{"compound": "Zn2SeTe", "space_group": "Cm", "system": "on the lattice of Mn2SeTe", "method": "HSE06 hybrid DFT", "computed band gap [eV]": 1.24, "observed": "unstrained ZnSe0.5Te0.5 (alloy, F-43m): band gap 2.12 eV"}
{"compound": "tetragonal Ag5F4I", "space_group": "I4/m", "system": "biaxially strained by +0.75% in the (001) plane", "method": "r2SCAN meta-GGA", "computed band gap [eV]": 0.61}